Computed values

## CrSrF6 (R-3)
r2SCAN+U results
single-crystal elastic constant C11: 23.8 GPa
single-crystal elastic constant C12: 1.3 GPa
single-crystal elastic constant C13: 9.7 GPa
single-crystal elastic constant C33: 38.2 GPa
single-crystal elastic constant C44: 21.9 GPa
single-crystal elastic constant C14: -9.3 GPa

## PuGaF6 (R-3m)
r2SCAN shifted to the HSE06 gap results
direct absorption edge (α = 1 μm⁻¹): 3.76 eV
theoretical excess of the optical onset over the energy gap: 0.02 eV
direct absorption edge (α = 10 μm⁻¹): 7.05 eV
direct contribution to the absorption coefficient at 589 nm: 0.00 per μm
theoretical maximum power conversion efficiency of a 0.5 μm thick solar cell from direct absorption: 0.3 %

## Ga2Co2YLa (P-3m1)
r²SCAN results
EFG tensor eigenvalue V_zz for La: -11.5 ×10²¹ V/m²
η of the EFG at La: 0.36
La NQCC (absolute value): 57.4 MHz
highest La NQR frequency: 12.1 MHz
EFG tensor eigenvalue V_zz for Y: -4.95 ×10²¹ V/m²
η of the EFG at Y: 0.01

## YPd14Au (P4/mmm)
r²SCAN results
real part ε_1 of the complex permittivity for 633 nm light: -12
imaginary permittivity ε″ at 633 nm: 17